Simulation summary

PBEsol run on orthorhombic GaAlO₃ (space group Pmn2₁), -1% biaxial strain in the (001) plane finished: maximum first-shell bond length around aluminum = 1.804 Å, strain perpendicular to the (001) plane = -0.032 %